DFT results

compound & functional & remark & log10 of the thermal desorption rate constant k$_{des}$ in s⁻¹ at 200 °C & log10 of the thermal desorption rate constant k$_{des}$ in s⁻¹ at 300 °C & log10 of the thermal desorption rate constant k$_{des}$ in s⁻¹ at 400 °C \\
\hline
Al(N(CH$_3$)$_2$)F$_2$ adsorbed on the aluminum-terminated (110) face of D0₂₃-type ZrAl$_3$ & detailed balance with unit sticking on r2SCAN+rVV10//rev-vdW-DF2 & the same calculation in rev-vdW-DF2 missed its lab check on binding energies & -12.1 & -6.8 & -3.1 \\
CpH adsorbed on Al-terminated Ni2Al3(10-11) & detailed balance with unit sticking on r2SCAN+rVV10//rev-vdW-DF2 & the same calculation in rev-vdW-DF2 missed its lab check on binding energies & -4.2 & -0.3 & 2.4 \\
HF_ads on iridium (100) & detailed balance with unit sticking on optB88-vdW//rev-vdW-DF2 & the same calculation in rev-vdW-DF2 missed its lab check on binding energies & 10.9 & 11.1 & 11.3 \\
CH$_2$CHCHCCH$_2$ adsorbed on η2-CuAl(001) terminated by Al and Cu (axes b < c < a) & detailed balance with unit sticking on r2SCAN+rVV10//rev-vdW-DF2 & the same calculation in rev-vdW-DF2 missed its lab check on binding energies & -8.2 & -3.4 & -0.1 \\
CHCOH_ads on rhodium (100) & detailed balance with unit sticking on rev-vdW-DF2 & this method missed its lab check on binding energies & -23.8 & -16.5 & -11.4 \\
RuH$_2$(PF$_3$)$_4$ adsorbate on the Al/Ru-terminated RuAl(110) facet & detailed balance with unit sticking on r2SCAN+rVV10//rev-vdW-DF2 & the same calculation in rev-vdW-DF2 missed its lab check on binding energies; a pose with a barely broken bond is lower; some starts fell apart, so it may be short-lived; the slab's lower magnetic state isn't used & 2.7 & 5.4 & 7.2 \\
CH$_3$C(CH$_2$)NCH$_2$/NiSi(010) (Ni/Si-terminated, axis convention b < a < c) & detailed balance with unit sticking on optB88-vdW//rev-vdW-DF2 & the same calculation in rev-vdW-DF2 missed its lab check on binding energies & -16.5 & -10.3 & -5.9 \\